Q: What does SevenNet-l3i5+D3(BJ) (machine-learned potential) give for trigonal InNaBr4 (space group P3m1) (-1.5% uniaxial strain along [11-20])?
A: The lowest optical phonon at the zone centre (negative if imaginary) is 39.46 cm⁻¹.

Q: What does GGA-PBEsol give for orthorhombic Pb2SbVO6 (space group Pmm2)?
A: The formation energy is -1.60 eV per atom.

Task: estimate the GGA-PBEsol result for rhombohedral Nb2Li2O3S3 (space group R3).
Answer: hole mass (harmonic mean over directions) 0.529 m_e

Task: estimate the vdW-DF-cx result for orthorhombic In3Ag3Au2 (space group Pmm2) (-4.5% uniaxial strain along [100]).
Answer: density of states within about 0.2 eV of the Fermi level 0.301 states/eV per atom

Task: estimate the WC result for a 2D sheet of GeBi2SeTe3 (remark: doubtful).
Answer: ionization potential 5.11 eV

Task: estimate the DFT-LDA result for SnSiGe2 (space group P3m1) (+1.5% uniaxial strain along [11-20]).
Answer: volume 24.5 Å³ per atom

Q: What does PET-MAD-S 1.6+D3(BJ) (machine-learned potential) give for HfGeSi2O8 (space group Imm2) (-1% biaxial strain in the (001) plane)?
A: The energy relative to the unstrained cell is 2.612 meV/atom and the mean in-plane stress, positive in tension is -4.566 GPa.

Q: What does MACE-MPA-0 (machine-learned potential) give for beta-yttrium disilicate (space group C2/m) (remark: without LO-TO splitting)?
A: The highest zone-center phonon frequency is 1030 cm⁻¹.